According to band alignment (HSE06, as a correction to r2SCAN+rVV10), the (011) surface of LiSbO3 (Pnna) (against: InP) (remark: from the mean of two faces 1.9 eV apart; about 0.9 eV more on a face of like energy) has a barrier for holes from InP by HSE06 at the most stable face of 2.35 eV.

According to band alignment (HSE06, as a correction to r2SCAN+rVV10), the (001) surface of Cs2AgNbS4 (Fddd) (against: InP) (remark: about 0.6 eV less on a face of like energy) has a barrier for holes from InP by HSE06 at the most stable face of -0.43 eV and a limiting barrier from InP by HSE06 of -0.43 eV.

At the band alignment (HSE06, as a correction to r2SCAN+rVV10) level, Ga(OH)₂F(100) (P1̄, #2) (remark: about 0.6 eV less on a face of like energy) shows a barrier for holes from InP by HSE06 at the most stable face of 4.47 eV.